First-principles data

Task: estimate the Meep, on r2SCAN result for Ba$_2$ScIrO$_6$ in Fm$\bar{3}$m.
Answer: 248 nm extinction ratio as a wire-grid polarizer 13.7 dB and wire grid polarizer transmission (248 nm) 63 %

Q: What does r2SCAN give for Y$_2$MgSn$_2$ in P4/mbm?
A: The mean atomic volume is 26 Å^3/atom.

Q: What does r2SCAN give for a (221)-oriented surface of Cs$_3$IO$_5$ in Cmcm?
A: The specific surface energy is 0.3 J m-2.

Task: estimate the Meep, on r2SCAN result for TaNb2Au in Cmmm.
Answer: contrast for dense lines and spaces on the mask 91.0 % and mask ΔBF between two pitches 11.3 nm

Experiment gives AlN (P63mc) a formation enthalpy of -76.1 kcal/mol (298 K, dissociation pressure).
Task: estimate the HSE06 result for rock salt AlN.
Answer: formation energy -1.4 eV/atom

Task: estimate the anisotropic Eliashberg theory in r2SCAN result for La6TcCo in P-31m.
Answer: anisotropic Eliashberg T$_c$ (r2SCAN) 3.2 K

Task: estimate the r2SCAN result for the (001) surface of Cu2FeSnSe4 in I-42m.
Answer: specific surface energy 0.3 J m-2

Task: estimate the r2SCAN+rVV10 result for KNa$_2$VO$_4$ in I$\bar{4}$2m.
Answer: formation energy -2.4 eV/atom

Experimentally, Ba3ZnTa2O9 (P-3m1) has a thermal conductivity of 3.9 W/(m K) (complex perovskite, ceramic).
Q: What does HSE06 give for Ba$_3$ZnTa$_2$O$_9$ in P$\bar{3}$m1 (temperature: 300)?
A: The maximum directional lattice thermal conductivity κ$_{lat}$ at T = 300 K (BTE with HSE06 force constants) is 4.55 W/m-K, the directionally averaged lattice thermal conductivity κ$_L$ of the isotopically pure crystal at 300 K from the HSE06 phonon BTE is 4.29 W/m-K, the relative weight of the four-phonon channel in the scattering of phonons that carry heat, from HSE06-based Boltzmann transport at 300 K is 9.2 %, the κ-weighted median phonon MFP (HSE06, BTE, 300 K) is 8.5 nm, the κ$_L$ along a at 300 K (HSE06, BTE) is 4.55 W/m-K and the HSE06-BTE κ$_l$ ∥ b at 300 K is 4.55 W/m-K.

Task: estimate the r2SCAN+rVV10 result for SiSe in P2$_1$/c (temperature: 300).
Answer: lattice thermal conductivity along the c axis at 300 K (BTE, r2SCAN) 10.03 W/m-K

Measurements on ZnGa2O4 (Fd-3m) find a thermal conductivity of 22.13 W/(m K) (spinel, single crystal, 298 K).
Q: What does Boltzmann equation in PET-MAD, on a structure that the potential relaxed and DFT didn't give for ZnGa$_2$O$_4$ in Fd$\bar{3}$m (temperature: 300, grain: 20)?
A: The average κ$_L$ at 300 K (MLIP, BTE) is 21.23 W/m-K, the MLIP-BTE lattice thermal conductivity κ$_L$ in the best-conducting direction at 300 K is 21.23 W/m-K, the lattice thermal conductivity along the least conductive direction at 300 K (BTE, machine-learned potential) is 21.23 W/m-K, the κ$_{ph}$ anisotropy ratio (max/min, 300 K, MLFF + BTE) is 1.00, the κ$_L$,avg (300 K, isotopically pure, BTE, MLIP) is 21.60 W/m-K and the MLIP-BTE average phonon linewidth normalized by frequency at 300 K is 1.60 %.

Q: What does r2SCAN+rVV10 give for KHoO$_2$ in R$\bar{3}$m (remark: 4f moments left out)?
A: The net spin moment is 0.0 Bohr magnetons per atom.